Computed values

InGaZnO4 in a low-density amorphous state at 5.24 g/cm³, Zn atom (bonded to 4 O; 3.19 Å from the defect) at an O vacancy holding two H (charge +2; as one H on metal and a hydroxyl; the missing O was bonded to 2 Ga and 2 Zn; nearest metals Ga at 1.8 Å, Ga at 1.9 Å, Zn at 2.6 Å, Zn at 3.4 Å and Zn at 3.6 Å) by r2SCAN (remark: such values missed their lab check; a learned potential made the glass; includes a lasting rearrangement of the glass; the sign means little, as η is near 1) => ⁶⁷Zn quadrupolar coupling constant C_Q -33.0 MHz, quadrupolar asymmetry 0.92